DFT results

Crystal; Case; Functional; Remark; Result
the reaction AlHI* → AlI* + H* on Al/Cu-terminated η2-CuAl(001) (axes b < c < a); -; r²SCAN+rVV10//rev-vdW-DF2; the same calculation in rev-vdW-DF2 missed its lab check; Ea from the adsorbed reactant 0.79 eV
reaction TiF4* → TiF3* + F* on Al-terminated γ-TiAl(110) precovered with 6.6 C2H5 per nm²; periodic surface cell of 1.37 square nanometres; r²SCAN+rVV10//rev-vdW-DF2; "the same calculation in rev-vdW-DF2 missed its lab check on clean surfaces' barriers; the surface itself rearranges; the layer rearranges into a higher form than its reference, and a lower one may exist; may include a further rebuilding of the surface; the slab's lower magnetic state isn't used"; "Ea from the adsorbed reactant 0.22 eV; ETS(covered) − ETS(clean), both relative to the gas phase 1.22 eV"
the reaction Al(CH3CH(CH2)CH3)3F* → Al(CH3CH(CH2)CH3)2F* + CH3CH(CH2)CH3* on Al-terminated D023-ZrAl3(110); -; RPBE//rev-vdW-DF2; -; Ea from the adsorbed reactant 0.84 eV
SiH2SiH2* dissociation to 2 SiH2* on the Si termination of Mo3Si(110), precovered with 5.9 O per nm²; periodic surface cell of 1.35 square nanometres; optB88-vdW//rev-vdW-DF2; "the same calculation in rev-vdW-DF2 missed its lab check on clean surfaces' barriers; an adsorbate has partly split; the saddle has no imaginary mode on a rigid slab; the layer rearranges into a higher form than its reference, and a lower one may exist"; Ea from the adsorbed reactant 0.34 eV